DFT results

Task: estimate the DFT-PBEsol result for Co2ZnSi in P4/mmm.
Answer: N(E) within ~0.4 eV of E_F 0.516 states/eV per atom

Q: What does AM05 give for FeCoNi2 in P4/mmm?
A: The N(E) within ~0.4 eV of E_F is 0.875 states/eV per atom, the spin polarization near E_F is -44.26 % and the highest spin magnetic moment among all atomic sites is 2.634 Bohr magnetons.

Q: What does DFT-PBEsol give for TiNbPt2Si2 in Pmc21 (1/1 SL) (remark: doubtful: the average over energy may be far from the value at the Fermi level itself, and can even change the other way)?
A: The N(E) within ~0.4 eV of E_F is 0.543 states/eV per atom.

Task: estimate the optB86b-vdW result for Hg2CuTi-type Mn2CoGe.
Answer: N(E) within ~0.4 eV of E_F 0.793 states/eV per atom and highest spin magnetic moment among all atomic sites 2.615 Bohr magnetons

Q: What does DFT-PBEsol give for HfRh2As2 in P-3m1?
A: The N(E) within ~0.4 eV of E_F is 0.526 states/eV per atom.

Q: What does DFT-HSE06 give for Hf2CTe in R3m?
A: The N(E) within ~0.4 eV of E_F is 0.145 states/eV per atom.

Q: What does MS-PBEl give for LaAg2Al2 in I4/mmm?
A: The N(E) within ~0.4 eV of E_F is 0.614 states/eV per atom.

Task: estimate the vdW-DF-cx result for SrMg2Cu in Cmcm.
Answer: N(E) within ~0.4 eV of E_F 0.558 states/eV per atom